r²SCAN ΔSCF gives the C(S)-C(S) complex in 2H-molybdenum disulfide (P63/mmc, no. 194) (2H polytype, at the measured lattice, charge -2, atom: C with 1 C at 1.66 Å and 3 Mo at 2.03 Å, part of the defect) (remark: such values missed their lab check) a core-level C 1s binding-energy shift (relative to C on S's site at charge -2) of 0.69 eV, an initial-state part of the C 1s shift (relative to C on S's site at charge -2) of 0.33 eV and a final-state (screening) part of the C 1s shift (relative to C on S's site at charge -2) of 0.36 eV.

DFT (r2SCAN) predicts that an H-occupied O vacancy in amorphous Ga-Zn oxide with Ga:Zn = 1:1 (Zn–H–Ga bridge in charge state -1, Zn–H 1.64 Å, H–Ga 1.79 Å, min. H···O separation 2.63 Å) (remark: a learned potential made the glass; this method's wavenumbers just missed their lab check) has a highest harmonic wavenumber of H of 1545 cm-1 and a Bader charge of H of -0.44 e.

RPBE//rev-vdW-DF2 gives the reaction CH3CHCCCH2* → CH3CCCCH2* + H* on Ru/Si-terminated CsCl-type RuSi(110) an activation barrier from the adsorbed reactant of 1.24 eV and an energy of the transition state relative to the gas-phase reactant of 0.24 eV.

r²SCAN+rVV10 gives a surface Hf atom (bonded to 5 O, and to O of the adsorbate; 0.9 Å below the adsorbate-free surface's top heavy atom; one of 2 alike) beside reacted EtOH (split into C2H5O (on Hf) and H (on O)) on bare monoclinic HfO2(001) (coverage 0.95 per nm²) (remark: the surface is metastable, as it has a lower form; other products may be lower) a shortest bond length Hf-O of 2.03 Å, a longest bond length Hf-O of 2.23 Å and a bond length Hf-O (to the adsorbate) of 2.20 Å.

optB88-vdW//rev-vdW-DF2 predicts that AlHF2 adsorbed on the W(110) surface (remark: the same calculation in rev-vdW-DF2 missed its lab check) has an adsorption energy (negative if bound) of -2.44 eV and a formation energy (against Al(s), HF(g) and H2(g)) of -4.94 eV.

LAK ΔSCF on r²SCAN geometries gives an In atom (with a share of the trapped electrons; neighbours O at 2.12, 2.17, 2.19, 2.36 and 2.41 Å; nearest metal In at 3.04 Å; 3.37 Å from the defect) at interstitial H (charge -1; as a hydroxyl; nearest metals In at 2.5 Å, In at 2.6 Å, In at 2.7 Å, Zn at 2.8 Å and In at 2.8 Å) in amorphous mixed oxide of indium, gallium and zinc in the atomic proportions 3:1:1 (remark: not checked against measurements; a learned potential made the glass; metals trap two of the electrons, and in HSE06 such forms are almost never as stable as charge +1; includes a lasting rearrangement of the glass; without the cell's charged background, about 0.2 eV higher per unit of positive charge) a core-level In 3d binding-energy shift (relative to its element's mean in the defect-free film) of -0.03 eV.

DFT (PBEsol) gives the Σ11 (554)/(-1-18)[1-10] asymmetric tilt grain boundary in bcc Nb (remark: not checked against measurements) a work of separation of 4.01 J/m².

r²SCAN-D4//ωB97X-D3(BJ) predicts that gaseous InHEt2 (name: diethylhydridoindium) (remark: not checked against measurements) has a vertical ionization energy of 8.23 eV, an adiabatic ionization energy of 7.50 eV, an adiabatic electron affinity of 0.49 eV and an anion vertical detachment energy of 1.12 eV.

HSE06 on r²SCAN geometries gives an O atom (bonded to 4 In; 3.00 Å from the defect) at interstitial H (charge -1; as a hydroxyl; nearest metals In at 2.5 Å, Zn at 2.6 Å, In at 2.7 Å, In at 2.7 Å and In at 3.0 Å) in amorphous mixed oxide of indium, gallium and zinc in the atomic proportions 4:1:1 (remark: such values missed their lab check; a learned potential made the glass; it may ionize in a larger cell; metals trap two of the electrons, and in HSE06 such forms are almost never as stable as charge +1) a quadrupole coupling C_Q of ¹⁷O of 3.14 MHz.

DFT (LDA) gives perovskite SrTiO3 with 1 Ti replaced by Hf in a supercell of 4 formula units ((111) film at 0% biaxial strain, space group P1, pseudocubic axes a ≤ b ≤ c, single domain at 0 K and fixed strain) (remark: the same calculation in r2SCAN+rVV10 missed its lab check; a very soft mode makes the permittivity uncertain normal to the film; for one orientation of the dopants; the cell is polar, so this may be a frozen ferroelectric's response; omits the quantum motion that keeps real SrTiO3 non-polar) a mean static permittivity of 169, a static permittivity normal to the film of 169, a static permittivity along a of 265, a static permittivity along b of 181 and a static permittivity along c of 60.2.

HSE06 on r²SCAN geometries predicts that Cu on Zn's site at the I2 stacking fault on (0001) in ZnO (P63mc) (charge -1) (remark: not checked against measurements; the cell has little or no gap; the charge may not stay on the guest) has a segregation energy (on the site nearest the fault plane, negative if bound, from the side of the polar fault on which the guest's energy is lower) of -0.045 eV and a segregation energy (on the lowest site near the fault, negative if bound, from the side of the polar fault on which the guest's energy is lower) of -0.104 eV.

scalar-relativistic MP2 gives an isolated Co⁰–Lu⁰ atom pair (CM-frame energies, classical scattering off the repulsive wall of the lowest electronic state found) (remark: not checked against measurements; less sure, as one determinant describes the pair poorly; far from CCSD(T), as second order isn't enough) a momentum-transfer cross section (at 100 eV) of 3.77 Å² and a momentum-transfer cross section (at 300 eV) of 2.53 Å².